| formula | method | result |
|---|---|---|
| AlP(110) [F-43m]/Ca3SnO(110) [Pm-3m] interface | r2SCAN+rVV10 with HSE06 band edges | valence band offset (AlP relative to Ca3SnO) -2.38 eV; conduction band offset (AlP relative to Ca3SnO) -0.36 eV |
| WTe2/MoSeS vdW heterojunction | HSE06 with r2SCAN's spin-orbit shift | calculated bandgap of MoSeS 1.938 eV; calculated bandgap of WTe2 1.139 eV |